Crystal	Space group	System	Method	Remark	Result
monoclinic ZrO<sub>2</sub>	P2<sub>1</sub>/c	Ru atom occupying a Zr lattice site, ground-state configuration in each charge state	DD-r2SCAN	not checked against measurements	(0/-) level relative to the valence band maximum 3.17 eV; rate of change with pressure of E<sub>T</sub> − E<sub>V</sub> for the (0/-1) level 17 meV/GPa; pressure coefficient of the energy separation from the (0/-1) level up to the CBM -15 meV/GPa
interstitial Ni in a-SiN:H with 20 at.% H	-	cell average, taking the minimum-energy configuration from each cell	r²SCAN	not checked against measurements; the glass is a bond-switching model; the guest binds to a flaw of the glass in some cells; charge or spin leaves the guest in some cells; inside a band	(3+/2+) level relative to the valence band maximum -0.65 eV